{"compound": "BaCF", "space_group": "C2/m", "system": "Si substituting for C, 1 in 8", "method": "r2SCAN meta-GGA", "unit-cell parameter a [angstrom]": 7.718, "cell length b [angstrom]": 4.447, "lattice parameter c [angstrom]": 7.894, "average distance from the impurity site to its closest neighbour [angstrom]": 1.665, "volumetric strain based on volume per atom [%]": 4.860}
{"compound": "MgHg2SSe2", "space_group": "Cm", "method": "GGA-PBEsol", "unit-cell parameter a [angstrom]": 7.334, "cell length b [angstrom]": 4.247, "lattice parameter c [angstrom]": 10.32, "crystal density [g/cm3]": 6.358, "average nearest-neighbor distance [angstrom]": 2.574, "avg. distance from Se to its 4 NNs [angstrom]": 2.630}
{"compound": "NbTi4C3N2", "space_group": "R-3m, no. 166", "method": "r2SCAN meta-GGA", "unit-cell parameter a [angstrom]": 3.056, "lattice parameter c [angstrom]": 37.49}
{"compound": "Sn2PbK2Se4", "space_group": "C2/m, no. 12", "system": "antimony-on-tin substitution, 1 in 12", "method": "r2SCAN meta-GGA", "unit-cell parameter a [angstrom]": 17.67, "cell length b [angstrom]": 4.236, "lattice parameter c [angstrom]": 8.601, "mean dopant-site bond length (CN = 3) [angstrom]": 2.730, "volumetric strain based on volume per atom [%]": 0.552}
{"compound": "TiSi2", "space_group": "C2/c", "system": "Hf substituting for Ti, 1 in 10", "method": "r2SCAN meta-GGA", "unit-cell parameter a [angstrom]": 3.542, "cell length b [angstrom]": 13.64, "lattice parameter c [angstrom]": 3.572, "mean dopant-site bond length (CN = 10) [angstrom]": 2.718, "volumetric strain based on volume per atom [%]": 1.570}
{"compound": "IrMgO4", "space_group": "Pnc2, no. 30", "system": "phosphorus-on-oxygen substitution (next to 2 Ir and 1 Mg), 1 in 16", "method": "r2SCAN meta-GGA", "unit-cell parameter a [angstrom]": 5.205, "cell length b [angstrom]": 4.493, "lattice parameter c [angstrom]": 5.645, "mean dopant-site bond length (CN = 3) [angstrom]": 1.986, "volumetric strain based on volume per atom [%]": 3.915}
{"compound": "Sr2CaAu2", "space_group": "P4/mbm", "method": "r2SCAN meta-GGA", "unit-cell parameter a [angstrom]": 8.237, "lattice parameter c [angstrom]": 4.509}
{"compound": "In4N3As", "space_group": "Cm, no. 8", "method": "r2SCAN meta-GGA", "unit-cell parameter a [angstrom]": 13.78, "cell length b [angstrom]": 3.705, "lattice parameter c [angstrom]": 6.462}
{"compound": "VNi3Se4", "space_group": "P-43m", "method": "r2SCAN meta-GGA", "unit-cell parameter a [angstrom]": 5.399}
{"compound": "antiferroelectric ZrPbO3", "system": "titanium-on-zirconium substitution, 1 in 8", "method": "HSE06 hybrid DFT", "unit-cell parameter a [angstrom]": 5.898, "cell length b [angstrom]": 11.73, "lattice parameter c [angstrom]": 8.164, "mean dopant-site bond length (CN = 6) [angstrom]": 2.012, "volumetric strain based on volume per atom [%]": -1.395}
{"compound": "Ba3Fe2O5Br2", "space_group": "I213", "system": "F substituting for O (4-fold site), 1 in 10", "method": "r2SCAN meta-GGA", "remark": "not the ground state", "unit-cell parameter a [angstrom]": 10.12, "average distance from the impurity site to its closest neighbour [angstrom]": 2.052, "volumetric strain based on volume per atom [%]": 0.001}
{"compound": "Os2TiSi", "space_group": "Fm-3m, no. 225", "method": "r2SCAN meta-GGA", "unit-cell parameter a [angstrom]": 6.009, "crystal density [g/cm3]": 13.97, "average nearest-neighbor distance [angstrom]": 2.602, "avg. distance from Os to its 8 NNs [angstrom]": 2.602}
{"compound": "TiTa2Mo", "space_group": "Immm", "method": "r2SCAN meta-GGA", "unit-cell parameter a [angstrom]": 3.247, "cell length b [angstrom]": 4.623, "lattice parameter c [angstrom]": 9.121, "crystal density [g/cm3]": 12.27, "average nearest-neighbor distance [angstrom]": 2.727, "minimum atomic pair distance r_min [angstrom]": 2.694}
{"compound": "CaSrBa2S4", "space_group": "P2/m, no. 10", "method": "r2SCAN meta-GGA", "unit-cell parameter a [angstrom]": 7.520, "cell length b [angstrom]": 4.343, "lattice parameter c [angstrom]": 7.557}
{"compound": "SrBi2SnO6", "space_group": "R3", "system": "Pb substituting for Sn, 1 in 4", "method": "r2SCAN meta-GGA", "unit-cell parameter a [angstrom]": 6.025, "lattice parameter c [angstrom]": 15.11, "mean dopant-site bond length (CN = 6) [angstrom]": 2.211, "volumetric strain based on volume per atom [%]": 1.249}
{"compound": "GaTa3N", "space_group": "Cmcm, no. 63", "method": "r2SCAN meta-GGA", "unit-cell parameter a [angstrom]": 3.275, "cell length b [angstrom]": 10.54, "lattice parameter c [angstrom]": 8.262, "crystal density [g/cm3]": 14.59, "average nearest-neighbor distance [angstrom]": 2.262, "avg. distance from Ta to its 2 NNs [angstrom]": 2.183}